According to r²SCAN+rVV10, HfMnF6 [#148] (fixed MnTiF6 cell) has a total magnetic moment per atom of 0.6 μB/atom.